Calculated properties

1. free-standing (101) slab of tetragonal (P42/nmc) HfO₂ with 6 cation layers, indexed on a 3.6 × 3.6 × 5.2 Å cell, 1×2 cell, bare, doped with 2 Al for Hf and 1 O vacancy per 89 Å² cell, dopants in the second cation layer: r2SCAN on r2SCAN+rVV10 geometries (remark: the same calculation in r2SCAN+rVV10 missed its lab check; the doped film is only metastable; the doped film is only metastable with the dopants in the middle) energy of segregation from the centre of the film (negative if exothermic) -0.596 eV per Al
2. the reaction tmm* → CH2C(CH)CH2* + H* on Ru(10-15), tmm: trimethylenemethane: optB88-vdW//rev-vdW-DF2 (remark: not checked against measurements) reaction energy for separately adsorbed reactants and products -0.13 eV
3. isolated Ca⁰–Cs⁰ atom pair, lowest electronic state found: scalar-relativistic r2SCAN HOMO level at 1.2 Å separation -3.27 eV, HOMO level at 1.3 Å separation -2.96 eV, HOMO level at 1.4 Å separation -2.65 eV, HOMO level at 1.5 Å separation -2.36 eV, HOMO level at 1.6 Å separation -2.05 eV, HOMO level at 1.8 Å separation -2.15 eV
4. gaseous NF2Cl: PBE0-D3(BJ) μ 0.65 D, E(HOMO) -9.29 eV, calculated HOMO–LUMO gap 7.13 eV, zero-point vibrational energy 23.8 kJ mol⁻¹, standard molar entropy S°_m(298 K) 282 J/(mol K), wavenumber of the strongest IR-active mode in the harmonic approximation 908 1/cm
5. gas-phase reaction CrCp2 + H2O → CrCp(OH) + CpH: transition-state theory on CCSD(T)//PBE0-D3(BJ) (remark: not checked against measurements; a ground state's spin is unsure; the program warned about an electronic state; the products need a change of spin; the barrier from the reactants' complex may be much higher) log10 of the pseudo-first-order rate constant in s⁻¹ at 100 Pa of co-reactant and 200 °C -8.0, log10 of the pseudo-first-order rate constant in s⁻¹ at 100 Pa of co-reactant and 300 °C -6.2, log10 of the pseudo-first-order rate constant in s⁻¹ at 100 Pa of co-reactant and 400 °C -4.9
6. monoclinic HfO₂ (#14), carbon interstitial defect (Cᵢ), charge +2, C1 symmetry, local vibrational mode: the 2nd highest of 3, an asymmetric O-C-O stretch: r²SCAN proportion of the vibrational mode's kinetic energy localised on the carbon of the defect 0.68, modal KE fraction (O neighbour, 1.33 Å from defect C) 0.23, modal KE fraction (O neighbour, 1.31 Å from defect C) 0.07
7. Ir (#225), freestanding 1.16 nm thick membrane with (100) surface orientation, made, 6 atomic layers, with 6.7 N atoms/nm² adsorbed in an ordered layer on the top face: r²SCAN (remark: the adsorbed layer is unstable against desorbing as molecules) geometry-optimised interlayer separation (layers 1 and 2 from the top) 1.996 angstrom, geometry-optimised interlayer separation (layers 2 and 3 from the top) 1.879 angstrom, geometry-optimised interlayer separation (layers 3 and 4 from the top) 1.948 angstrom
8. electron-impact ion-pair formation from gas-phase SiHCl₂ giving SiHCl⁺ and Cl⁻: ωB97M-V//ωB97X-D3(BJ) (remark: not checked against measurements) 0 K thermochemical threshold energy 8.79 eV
9. Σ3 (111)[1-10] symmetric tilt grain boundary in bcc Mo, pulled along its normal at 0 K with the lateral lattice held, 30-site bicrystal 4.5 Å across at its narrowest with boundaries 14 Å apart, 520 eV cutoff: r²SCAN (remark: not checked against measurements; usually a few % past an instability) theoretical tensile strength from the maximum of the normal stress–strain curve 38.0 GPa
10. host-network oxygen near the interface of a-InGa₃Zn₂O₈ covered by a-HfO₂, 1.7 Å into the amorphous InGa3Zn2O8 from interface 2, total charge +1, reaction: O-H → H on another O, sought towards the channel's middle: r²SCAN (remark: one path at one site in one model; not checked against measurements) forward activation energy 0.41 eV, reverse barrier 1.04 eV, ΔE_rxn -0.63 eV
11. amorphous SiO₂ with a surface OH concentration of 4.1 × 10¹⁴ cm⁻², etch step (*O)SiF3 + HF(g) → *OH + SiF4(g) (HF breaking the last Si-O back bond; once the site has reacted with 2 HF), at a site where one Si atom starts bonded to F at 1.56, F at 1.57, F at 1.57, O at 1.60 Å, 1.45 nm² cell: transition-state theory on r2SCAN+rVV10 (remark: this method missed its lab check on barriers; a lower path may exist; one patch of a glass that a learned potential made; one site of one small amorphous model; the surface is metastable, as it has a lower form) common logarithm of the reaction frequency per free site in s⁻¹ at 25 °C, gas supplied at 1 Torr -8.7, common logarithm of the reaction frequency per free site in s⁻¹ at 250 °C, gas supplied at 1 Torr -4.0, common logarithm of the reaction frequency per free site in s⁻¹ at 600 °C, gas supplied at 1 Torr -1.4, log10 k_ads→TS (s⁻¹) at 25 °C, adsorbed state as reactant -7.0, log10 k_ads→TS (s⁻¹) at 250 °C, adsorbed state as reactant 1.3, log10 k_ads→TS (s⁻¹) at 600 °C, adsorbed state as reactant 5.7
12. elementary step CH₃CH₂CH₂C* → CH₃CH₂CHC* + H* at the Co/Si-terminated (100) surface of CoSi: harmonic transition-state theory on optB88-vdW//rev-vdW-DF2 (remark: the same calculation in rev-vdW-DF2 missed its lab check on barriers) log10 k_fwd (s⁻¹) at 200 °C 6.2, log10 k_fwd (s⁻¹) at 300 °C 7.5, log10 k_fwd (s⁻¹) at 400 °C 8.5, 300 °C reverse rate constant per site at unit coverages, log10(k/s⁻¹) 9.5